{"formula": "TiSi₂ (titanium disilicide)", "sg": "No. 70", "case": "randomly distributed B_Si substitutional defects, c = 2.9/100 per lattice site, or 4% relative to Si sites only", "xc": "DFT-PBEsol", "density [g/cm^3]": 4.16, "ΔV/V0 vs. the defect-free crystal with equal site count (uncertainty ≥ 0.5 percentage points) [%]": -1.0}
{"formula": "tetragonal (P42/nmc) Hf0.5Zr0.5O2 with Ba on 6.25% of the cation sites and compensating vacancies on 3.12% of the O sites", "case": "stress-free, one quasi-random Hf15Zr15Ba2O62 cell", "xc": "r2SCAN+rVV10", "remark": "the tetragonal cell is distorted, and is tetragonal only on average", "density [g/cm^3]": 8.075, "effective polar-mode frequency [1/cm]": 217}
{"formula": "Mg-W co-doped wurtzite AlN with 37.5% Mg and 12.5% W on the cation sites", "case": "zero external stress, random alloy modelled by one Al₂₄Mg₁₈W₆N₄₈ SQS", "xc": "r2SCAN+rVV10", "density [g/cm^3]": 4.281}
{"formula": "tetragonal (P42/nmc) ZrO2 with Be on 6.25% of the cation sites and compensating vacancies on 3.12% of the O sites", "case": "stress-free, one quasi-random Zr30Be2O62 cell", "xc": "r2SCAN+rVV10", "density [g/cm^3]": 5.851, "effective polar-mode frequency [1/cm]": 237}
{"formula": "wurtzite AlN with Ca on 8.33% of the cation sites and Ti on 8.33% of the cation sites", "case": "(0001) film at -2% biaxial strain, one quasi-random Al40Ca4Ti4N48 cell", "xc": "r2SCAN+rVV10", "density [g/cm^3]": 3.396, "effective polar phonon frequency (⊥ c) [1/cm]": 649, "effective frequency of polar phonons polarised along c [1/cm]": 568}
{"formula": "RhAl (rhodium aluminide)", "sg": "No. 221", "case": "randomly distributed Cu_Al substitutional defects, c = 2.8/100 per lattice site, or 6% relative to Al sites only", "xc": "DFT-PBEsol", "density [g/cm^3]": 8.37, "ΔV/V0 vs. the defect-free crystal with equal site count (uncertainty ≥ 0.5 percentage points) [%]": -0.2}
{"formula": "tetragonal (P42/nmc) Hf0.5Zr0.5O2 with Se on 3.12% of the anion sites", "case": "zero external stress, random alloy modelled by one Hf₁₆Zr₁₆O₆₂Se₂ SQS", "xc": "r2SCAN+rVV10", "remark": "the tetragonal cell is distorted, and is tetragonal only on average", "density [g/cm^3]": 8.168, "effective polar-mode frequency [1/cm]": 251}
{"formula": "monoclinic (P21/c) ZrO2 with Ge on 18.8% of the cation sites", "case": "stress-free, one quasi-random Zr26Ge6O64 cell", "xc": "r2SCAN+rVV10", "remark": "the monoclinic phase is strongly distorted", "density [g/cm^3]": 5.805, "effective polar-mode frequency [1/cm]": 335}
{"formula": "(Y, P) co-doped monoclinic HfO₂ (P21/c) with 9.38% Y and 9.38% P on the cation sites", "case": "zero external stress, random alloy modelled by one Hf₂₆Y₃P₃O₆₄ SQS", "xc": "r2SCAN+rVV10", "density [g/cm^3]": 8.889, "effective polar-mode frequency [1/cm]": 333}
{"formula": "solid C5H10Ge (SMILES C#[C][Ge]([CH3])([CH3])[CH3])", "case": "molecular crystal, space group P21, 6 formula units per primitive cell, hypothetical packing copied from the Si analogue", "xc": "rev-vdW-DF2", "density [g/cm^3]": 1.389, "cell edge length parallel to the unique axis [Å]": 5.586}
{"formula": "WSi₂ (tungsten disilicide)", "sg": "No. 139", "case": "site-exchange disorder, degree of long-range order η = 0.50, 1 for perfect order, 0 for a random alloy", "xc": "DFT-PBEsol", "remark": "the lattice partly rebuilt itself on relaxing; a cell changed shape, which a film might not allow", "density [g/cm^3]": 9.35, "ΔV/V0 vs. the defect-free crystal with equal site count (uncertainty ≥ 0.5 percentage points) [%]": 6.5}
{"formula": "tetragonal (P42/nmc) Hf₀.₅Zr₀.₅O₂ co-doped with 6.25 at.% Y and 6.25 at.% Ta (cation basis)", "case": "epitaxially strained to the (001) plane of the polar phase at -2% biaxial strain, in its own lowest-energy orientation, single Hf₁₄Zr₁₄Y₂Ta₂O₆₄ SQS", "xc": "r2SCAN+rVV10", "density [g/cm^3]": 8.348, "effective polar-mode frequency [1/cm]": 189}